[r2SCAN] strontium gallium oxide (Sr3Ga2O6) (R3, no. 146): G = 33 GPa, Young's modulus = 87 GPa
[r2SCAN+rVV10] α-strontium orthophosphate (R-3m, no. 166): G = 54 GPa, Young's modulus = 138 GPa
[r2SCAN] TmZr3 intermetallic (P63/mmc, no. 194): bulk modulus K = 80 GPa
[r2SCAN+U with 3 eV on V] VSi2O6 (C2/c), (110) surface, on: anion, u: V 3: E_ads(H) on an anion = -1.00 eV